Calculated properties

At the DFT (r2SCAN) level, a (112̄0) slab of rhombohedral ZrVC₂ (R3̄m) (4.7 Å thick film) shows a N(E) within ~0.2 eV of EF of 0.470 states/eV per atom.

According to DFT-PBEsol, a (112̄0) slab of rhombohedral WMoB₄ (R3m) (6.0 Å thick film) has a N(E) within ~0.2 eV of EF of 0.419 states/eV per atom.

According to r2SCAN+D3(BJ), monoclinic ZrTi₃N₄ (C2/m) has a N(E) within ~0.2 eV of EF of 0.394 states/eV per atom.

According to DFT-PBE, a (100) slab of monoclinic Ru₃RhCo₂Al₆ (P2/m) (6.2 Å thick film) has a N(E) within ~0.2 eV of EF of 0.899 states/eV per atom.

According to WC, a (100) slab of tetragonal LaRhGe₃ (I4mm) (8.8 Å thick film) has a N(E) within ~0.2 eV of EF of 0.485 states/eV per atom.

At the DFT-PBEsol level, a (110) slab of tetragonal HfTaNbC₃ (I4mm) (9.0 Å thick film) shows a N(E) within ~0.2 eV of EF of 0.236 states/eV per atom.

According to WC, monoclinic TaReSi₄ (C2/m) has a N(E) within ~0.2 eV of EF of 0.199 states/eV per atom.

According to DFT-PBEsol, a (101̄1) slab of rhombohedral Ca₂P (R3̄m) (3.5 Å thick film) has a N(E) within ~0.2 eV of EF of 0.755 states/eV per atom.

At the DFT (r2SCAN) level, the (111) surface of W (Pm-3n) (5.5 Å film) shows a N(E) within ~0.2 eV of EF of 0.998 states/eV per atom.

According to DFT-PBE, a (100) slab of tetragonal ZrCuSiAs (P4/nmm) (7.3 Å thick film) has a N(E) within ~0.2 eV of EF of 0.512 states/eV per atom.

According to PW91, a (100) slab of orthorhombic WMoO₄ (Cmmm) (3.5 Å thick film) has a N(E) within ~0.2 eV of EF of 0.838 states/eV per atom.

According to DFT-PBE, a (112̄0) slab of trigonal HfNbN₂ (P3̄m1) (7.5 Å thick film) has a N(E) within ~0.2 eV of EF of 0.681 states/eV per atom.

At the DFT (r2SCAN) level, a (001) slab of monoclinic HfVSe₄ (P2₁/c) (8.9 Å thick film) shows a N(E) within ~0.2 eV of EF of 0.378 states/eV per atom, a spin polarisation near the Fermi level of 83.18 % and a maximum spin magnetic moment on a single atom of 1.662 μB.

According to DFT-PBE, a (100) slab of orthorhombic Rh₂Co₄Ni (Imm2) (6.5 Å thick film) has a N(E) within ~0.2 eV of EF of 1.289 states/eV per atom, a spin polarisation near the Fermi level of -44.38 % and a maximum spin magnetic moment on a single atom of 1.955 μB.

At the DFT (LDA) level, a (001) thin film of indium metal (around 11 Å in thickness) (remark: doubtful: the k-mesh, or the interpolation on it, may be too coarse) shows a N(E) within ~0.2 eV of EF of 0.496 states/eV per atom.

According to DFT-PBEsol, a (001) slab of orthorhombic titanium(II) selenide (Pnma) (6.2 Å thick film) has a N(E) within ~0.2 eV of EF of 1.006 states/eV per atom.

At the DFT-PBE level, a (112̄0) slab of hexagonal CdPb (P6̄m2) (6.8 Å thick film) (remark: doubtful) shows a N(E) within ~0.2 eV of EF of 0.350 states/eV per atom.

At the DFT (r2SCAN) level, a (001) slab of tetragonal Ru₂Al₃ (I4/mmm) (14.3 Å thick film) (remark: doubtful) shows a N(E) within ~0.2 eV of EF of 0.188 states/eV per atom.

At the DFT (r2SCAN) level, a (100) slab of orthorhombic TiPdSi₂ (Pmn2₁) (5.9 Å thick film) shows a N(E) within ~0.2 eV of EF of 0.614 states/eV per atom.

According to DFT (r2SCAN), a (0001) slab of lonsdaleite-type elemental tin (hydrogen-terminated film, 18.9 Å thick) (remark: doubtful) has a N(E) within ~0.2 eV of EF of 0.016 states/eV per atom.

According to DFT (LDA), a (110) slab of tetragonal RuCoAl₂ (P4/mmm) (8.2 Å thick film) has a N(E) within ~0.2 eV of EF of 0.966 states/eV per atom.

At the BLYP level, monoclinic WMo₄ (C2/m) shows a N(E) within ~0.2 eV of EF of 0.648 states/eV per atom.

According to DFT-PBEsol, a (111) slab of cubic IrAl₃ (Pm3̄m) (11.1 Å thick film) (remark: doubtful: the k-mesh, or the interpolation on it, may be too coarse) has a N(E) within ~0.2 eV of EF of 0.360 states/eV per atom.

According to DFT-PBE, a (10-10) film of HfSi (about 13 Å thick, with C for the outermost Si) has a N(E) within ~0.2 eV of EF of 0.329 states/eV per atom.

At the vdW-DF-cx level, an atomically thin sheet of monoclinic WMoTe₄ (Pm) (1 ML) shows a N(E) within ~0.2 eV of EF of 0.192 states/eV per atom.

According to DFT-PBEsol, a (001) slab of copper (7.1 Å thick film) has a N(E) within ~0.2 eV of EF of 0.320 states/eV per atom.

According to PW91, a (110) film of TaC (about 10 Å thick, with Nb for the outermost Ta) has a N(E) within ~0.2 eV of EF of 0.363 states/eV per atom.

At the DFT-PBE level, a (010) slab of monoclinic Hf₂SiSn (P2₁/m) (3.9 Å thick film) shows a N(E) within ~0.2 eV of EF of 0.840 states/eV per atom.

At the DFT (r2SCAN) level, monoclinic PtPdSi₂ (P2₁/m) shows a N(E) within ~0.2 eV of EF of 0.233 states/eV per atom.

According to PBE+D3, the (100) surface of AlB2N2P (Imm2) (7.7 Å film) has a N(E) within ~0.2 eV of EF of 0.142 states/eV per atom.

At the DFT-PBE level, a (110) slab of tetragonal CoNiCu (I4mm) (3.5 Å thick film) shows a N(E) within ~0.2 eV of EF of 1.126 states/eV per atom, a spin polarisation near the Fermi level of -67.33 % and a maximum spin magnetic moment on a single atom of 1.864 μB.

According to DFT-PBEsol, NaIn2 (P6/mmm) has a N(E) within ~0.2 eV of EF of 0.472 states/eV per atom and an average vF of 8.679 10⁵ m/s.